First-principles data

According to r²SCAN+U, Sr4Ca3MnO8 (R-3m) has a mean onsite force constant of the strontium atoms of 145 N/m, a mean onsite force constant of the calcium atoms of 136 N/m, a mean onsite force constant of the manganese atoms of 64 N/m and a mean onsite force constant of the oxygen atoms of 104 N/m.

At the r²SCAN level, orthorhombic Gd5Y3O12 (I2_12_12_1, orthorhombic) (temperature: 600 K) shows a phonon frequency below which 50% of the heat is carried of 47 cm⁻¹ and a phonon frequency below which 90% of the heat is carried of 97 cm⁻¹.

At the r²SCAN level, rhombohedral MgPtF6 (R-3, rhombohedral) shows a strongest IR peak position of 581 cm⁻¹, an intensity of the strongest IR band of 849 km/mol, a total IR intensity of 2080 km/mol and a highest longitudinal-optic (LO) polar mode frequency of 669 cm⁻¹.

At the HSE06 with spin–orbit coupling level, free holes in rhombohedral SnP2S6 (R3, rhombohedral) shows a maximum power factor divided by relaxation time at 300 K of 19 ×10¹⁰ W/(m K² s), a maximum power factor divided by relaxation time at 600 K of 43 ×10¹⁰ W/(m K² s) and a maximum power factor divided by relaxation time at 900 K of 53 ×10¹⁰ W/(m K² s).